{"formula": "Sc2Ge2Te5", "sg": "#164", "xc": "HSE06", "calculated VBM–CBM gap [eV]": 1.02}
{"formula": "Li8S3O", "sg": "Pm-3m", "case": "+2.25% biaxial strain in the (001) plane", "xc": "PBEsol+D3(BJ)", "calculated VBM–CBM gap [eV]": 2.90}